First-principles data

CdCu$_2$SiS$_2$Te$_2$ (C2, monoclinic), -1% uniaxial strain along [001] by AM05+U -> average volume per atom 22.8 Å³/atom
Al$_3$NiPtRu (P4mm, tetragonal) by DFT-PBEsol -> average volume per atom 13.1 Å³/atom